DFT results

Compound	Space group	System	Method	Isotropic part of the nitrogen-14 hyperfine tensor [MHz]	¹⁴N anisotropic hyperfine constant b (A∥ = a + 2b) [MHz]	¹⁴N nuclear quadrupole coupling constant [MHz]	Asymmetry of the EFG tensor	Spin density integrated over the atom's Voronoi cell [electrons]	net s-electron spin within the atom's projector augmented-wave sphere [electrons]
wurtzite AlN	P63mc	Hf_Al–B_Al complex, charge 0, spin 1/2, about C1 symmetry, nucleus: N with 1 B at 1.58 Å, 2 Al at 1.94 to 1.95 Å and 1 Hf at 2.09 Å, 2.09 Å from the atom with the most spin	HSE06	18.2	1.77	-1.61	0.37	0.061	0.006